Simulation summary

We ran vdW-DF3-opt1 on CaInI₃ (No. 11) and found that its formation enthalpy is -1.47 eV per atom.
We ran PET-OMat-S (machine-learned potential) on SnSi₇C₃Ge₅ (No. 160) and found that its formation enthalpy is 0.33 eV per atom.
We ran DFT-HSE06 on Ca₂In (No. 189) (remark: doubtful: it includes the strain energy of another functional's geometry) and found that its formation enthalpy is -0.40 eV per atom.
When Sc₂Se (No. 164) is calculated with OFR2 (remark: doubtful: it includes the strain energy of another functional's geometry), the formation enthalpy is -1.06 eV per atom.
When Ca₄CuO₅ (No. 87) is calculated with DFT-PBEsol, the formation enthalpy is -2.48 eV per atom.
When Ni₃Au₂Ga₂ (No. 166) is calculated with DFT-r2SCAN, the formation enthalpy is -0.19 eV per atom.
We ran DFT-HSE06 on SrHfTeO₆ (No. 149) and found that its formation enthalpy is -2.50 eV per atom.
We ran DFT-HSE06 on Pd₃C (No. 182) (remark: doubtful: it includes the strain energy of another functional's geometry) and found that its formation enthalpy is 0.09 eV per atom.
We ran DFT-HSE06 on Pb₂SnZnSe₄ (No. 6) and found that its formation enthalpy is -0.52 eV per atom.
We ran DFT-PBEsol on KGaTe₂ (No. 122) and found that its formation enthalpy is -0.63 eV per atom.
When CaLi4P2 (Cmmm) is calculated with rev-vdW-DF2, the formation enthalpy is -0.64 eV per atom.
We ran AM05 on YCoRuGe2 (I-4m2) and found that its formation enthalpy is -0.65 eV per atom.
When Cd5Be3S7Te (Cm) is calculated with DFT-PBEsol, the formation enthalpy is -0.66 eV per atom.
When Nb₃WTi₂C₆ (No. 12) is calculated with DFT-PBEsol, the formation enthalpy is -0.66 eV per atom.
When InAl2N2As (P3m1) is calculated with vdW-DF2, the formation enthalpy is -0.85 eV per atom.
When Ti₂NbSe₃Te₃ (No. 156) is calculated with r²SCAN+rVV10, the formation enthalpy is -0.95 eV per atom.